{"compound": "Li₃UO₄", "space_group": "#13", "method": "PBEsol+U", "remark": "doubtful: it includes the strain energy of another functional's geometry", "ΔE relative to the I4/mmm configuration [meV atom⁻¹]": 55.41}
{"compound": "Au₂Cu", "space_group": "#69", "system": "I4mm configuration", "method": "PET-MAD-S 1.6 (machine-learned potential)", "ΔE relative to the I4/mmm configuration [meV atom⁻¹]": 0.000}